Computed values

Crystal & Space group & System & Method & Remark & Result \\
\hline
low-cristobalite SiO$_{2}$ (101) facet terminated by single silanols at 4.9/nm² & - & C atom (in C8H8O2Ru; bonded to 2 H and 2 C; one of 2 alike) of the adsorbed product of the step Ru(chd)(CO)3 → Ru(chd)(CO)2* + CO (chd = 1,3-cyclohexadiene), at a coverage of 0.61/nm² & r²SCAN+rVV10 & the product may have lower forms & shortest bond length C-H 1.09 Å; longest bond length C-H 1.10 Å; shortest bond length C-C 1.52 Å; longest bond length C-C 1.54 Å; height above the adsorbate-free surface's top heavy atom 2.8 Å \\
SiGe (space group F-43m) doped with 7.3×10²⁰ cm⁻³ B occupying 3.12% of the Si sublattice & - & periodically doped ordered alloy, neutral impurities, r2SCAN cell parameters from before doping, excluding SOC & r2SCAN & the same calculation in HSE06 missed its lab check & optical effective mass (undoped host with as many holes in rigid bands) 0.317 m_e; unscreened plasma energy (undoped host with as many holes in rigid bands) 1.78 eV \\
2×1-reconstructed silicon (100) surface with each dimer capped by one OH and one H, every OH at the same end along the row & - & reaction O-H* + ZrCl4 → O-ZrCl3* + HCl (first ligand exchange), calculated in a cell of 1.18 square nanometers & HSE06-D3(BJ)//r²SCAN+rVV10 & its k-points omit Γ, so the gap may be too wide & lowest unoccupied level of the slab (after the step, with any gaseous product gone, relative to vacuum) -4.28 eV \\
normally coordinated O atom near the a-Al$_{2}$O$_{3}$/bixbyite In$_{2}$O$_{3}$(001) interface & - & 0.0 Å into the amorphous Al2O3 from interface 2, total charge +1, reaction: O-H → H on another O, sought towards the channel's middle & r2SCAN & one path at one site in one model; the products have a lower arrangement; not checked against measurements & reverse barrier 1.00 eV; reaction energy (final less initial state) -0.90 eV \\
O$_{2}$ on the (111) surface of rhodium precovered with 9.9 oxygen atoms per nm² & - & 1.01 nm² of surface per periodic cell & RPBE//rev-vdW-DF2 & the same calculation in rev-vdW-DF2 missed its lab check on clean surfaces; the layer rearranges into a higher form than its reference, and a lower one may exist; an adsorbed state may be short-lived; the search may have missed a lower arrangement of the layer & change in adsorption energy from the clean surface (positive if weaker) 1.28 eV \\
amorphous In-Ga-Zn-O (In:Ga:Zn = 4:2:3) & - & H atom (neighbours In at 1.77 Å (which has 4 O), In at 1.86 Å (4 O); nearest O at 2.50 and 2.83 Å; H at 2.21 Å) at an O vacancy holding two H (charge 0; as two H on metals; the missing O was bonded to 3 In; nearest metals In at 2.0 Å, In at 2.2 Å, In at 2.3 Å, Ga at 3.0 Å and Zn at 3.1 Å) & LAK on r²SCAN geometries & such values missed their lab check, which had only other elements; a learned potential made the glass & quadrupole coupling C_Q of ²H 0.097 MHz; field-gradient asymmetry η 0.07 \\
gas-phase reaction ZrCl3(OMe) → ZrCl2(OMe) + Cl & - & - & PBE0-D3(BJ) & not checked against measurements & bond dissociation enthalpy at 298 K 482.5 kJ/mol; reaction entropy at 298 K and 1 bar 154 J/(mol K) \\
an isolated pair of neutral Cs atoms & - & lowest electronic state found, relative to the separate atoms & scalar-relativistic LDA & not checked against measurements & interaction energy (1.4 Å apart) 94.62 eV; interaction energy (1.5 Å apart) 69.95 eV; interaction energy (1.6 Å apart) 52.13 eV; interaction energy (1.8 Å apart) 27.65 eV; interaction energy (2 Å apart) 14.79 eV; interaction energy (2.2 Å apart) 7.892 eV \\
an isolated pair of neutral Na and Kr atoms & - & lowest electronic state found, positive if the Kr end is positive & scalar-relativistic r²SCAN & - & dipole moment (0.5 Å apart) 3.21 D; dipole moment (0.6 Å apart) 2.24 D; dipole moment (0.7 Å apart) 1.99 D; dipole moment (0.8 Å apart) 2.53 D; dipole moment (0.9 Å apart) 2.52 D; dipole moment (1 Å apart) 2.40 D \\
gas-phase ion-pair formation e⁻ + Ge(SiMe3)Cl3 → GeCl3⁻ + SiMe3⁺ + e⁻ & - & - & ωB97M-V//ωB97X-D3(BJ) & not checked against measurements & thermochemical threshold energy at 0 K 5.62 eV \\
Mg-substituted θ-CuAl$_{2}$(001) (Al-terminated, one Al → Mg, site depth 4.7 Å) & - & - & rev-vdW-DF2 & - & height of Mg above the clean surface's top atoms -4.68 Å; displacement of Mg from the lattice site 0.08 Å; distance from Mg to the nearest Cu 2.63 Å; distance from Mg to the nearest Al 2.86 Å; Bader charge of Mg 1.47 e; largest displacement of a host atom 0.23 Å \\
gaseous SnCpMe3⁻ & - & doublet, rearranged, anion of: (cyclopentadienyl)trimethyltin & ωB97X-D3(BJ) & - & Hirshfeld charge on the Sn atom 0.35 e; Hirshfeld spin population on the Sn atom 0.52 \\
wurtzite CdSe & P6$_{3}$mc, no. 186 & interstitial chromium atom & HSE06 & a lower state may be missing; this method missed its lab check on levels & zero phonon line (hole capture at charge +1) 0.87 eV; relaxation energy (hole capture at charge +1) 0.53 eV; mean phonon energy (hole capture at charge +1) 16 meV; lower bound on the Huang Rhys factor (hole capture at charge +1) 33.0; classical barrier to nonradiative capture (hole capture at charge +1) 0.05 eV \\
GaN(0001) with 75% of the surface Ga atoms terminated by OH and 25% by H$_{2}$O, after replacement of 1.0 OH/nm² with Cl & - & simulation cell with a 1.05 nm² cross-section parallel to the surface & r²SCAN+rVV10 & the polar slab has an unscreened field; the starting surface has a lower form & mean Bader charge before the modification (surface Ga bonded to 1 Cl of the added atoms) 1.74 e; mean Bader charge after the modification (surface Ga bonded to 1 Cl of the added atoms) 1.66 e; mean length of the intact back bonds to N before the modification (surface Ga bonded to 1 Cl of the added atoms) 1.950 Å; mean length of the intact back bonds to N after the modification (surface Ga bonded to 1 Cl of the added atoms) 1.943 Å \\
gas-phase silylation reaction ZrF$_{4}$ + Si$_{2}$H$_{6}$ → Zr(SiH$_{3}$)F$_{3}$ + SiH$_{3}$F & - & - & PBE0-D3(BJ)//ωB97X-D3(BJ) & not checked against measurements & reaction enthalpy at 298 K 102.7 kJ/mol \\
bare monoclinic ZrO2(-111) & - & F atom (bonded to 3 Zr of the surface) of reacted F2 (split into 2 × F (on Zr)), coverage 0.75 per nm² & r²SCAN on r²SCAN+rVV10 geometries & other products may be lower & Bader charge of F (ground state) -0.80 e; Bader charge of F (with the core hole, counting its charge) -0.04 e; adsorbate's gain of Bader electrons with the core hole (which overstates the charge transfer) 0.24 \\